Simulation summary

rhombohedral GaInO$_{2}$ (R$\bar{3}$m, #166) by r2SCAN+rVV10 → formation energy -1.70 eV atom⁻¹
orthorhombic GaZr$_{4}$C$_{2}$(023) surface (Cmcm, #63) by r2SCAN+rVV10 → workfunction 3.63 eV
orthorhombic calcium tellurite(001) surface (Pmmn, #59) by r2SCAN+rVV10 (remark: the crystal distorts in a learned potential) → EA (semi-local DFT) 1.66 eV, semilocal IP 5.04 eV
monoclinic TiHf$_{2}$N$_{2}$ (C2/m, #12) by DFT (r2SCAN) → V/N 13.0 A^3/atom
rhombohedral ScCu$_{3}$Se$_{3}$ (R$\bar{3}$, #148) by hybrid DFT (HSE06) → theoretical direct band gap 1.83 eV
cubic Mg$_{3}$La (Fm$\bar{3}$m, #225), NM calculation by r2SCAN+rVV10 → D$_{calc}$ 3.36 g/cc, crystal binding energy relative to isolated atoms 2.57 eV atom⁻¹, DOS at the Fermi level 0.468 per eV per atom
tetragonal Cu$_{6}$YSi$_{2}$(112) surface (P4/mmm, #123) by PET-MAD → MLIP molecular adsorption energy of H$_{2}$O (MLIP-relaxed structures) -0.99 eV
tetragonal Ga$_{2}$Gd$_{3}$ (P4/mbm, #127) by DFT (r2SCAN) → theoretical band-gap energy 0.00 eV
rhombohedral silver bismuth telluride (R$\bar{3}$m, #166) by r2SCAN+rVV10 → D$_{calc}$ 8.15 g/cc, decomposition energy ΔE$_{d}$ (compound minus competing phases) 15 meV/atom, crystal binding energy relative to isolated atoms 2.84 eV atom⁻¹ [measured: AgBiTe2 (phase not stated): density = 8.14 g/cm³ (X-ray density)]
Pt5Ge2 (C2/c) by DFT (r2SCAN) → formation energy -0.37 eV atom⁻¹
hexagonal BiPd$_{2}$Po(11$\bar{2}$0) surface (P$\bar{6}$m2, #187) by r2SCAN+rVV10 → workfunction 4.53 eV
tetragonal Zr$_{3}$GeO$_{8}$(001) surface (I$\bar{4}$2m, #121) by DFT (r2SCAN) → EA (semi-local DFT) 3.30 eV, semilocal IP 7.94 eV
HfNi2Si3 (I4/mmm) by DFT (r2SCAN) → G 104 GPa, Young's modulus 261 GPa
tetragonal Ga$_{2}$Mg$_{6}$Ca(112) surface (P4/mmm, #123) by RPBE (remark: on (112), next to Ca, Ga and Mg) → RPBE activation energy for H$_{2}$ dissociation from the gas phase 0.60 eV, RPBE transition-state energy for H$_{2}$ dissociation 0.60 eV, DFT-RPBE energy of side-by-side H$_{2}$ dissociation products -0.06 eV
trigonal Al$_{4}$In$_{2}$O$_{9}$ (P$\bar{3}$c1, #165), point defect Cu$_\text{i}$ by DFT (r2SCAN) → change in cell volume induced by one extra copper atom 21.7 Å³, net cell magnetic moment change ΔM for one added Cu atom 0.00 μ_B
trechmannite (AgAsS$_{2}$), (4$\bar{1}$$\bar{3}$2) face by DFT (r2SCAN) → surface energy σ 0.26 J m-2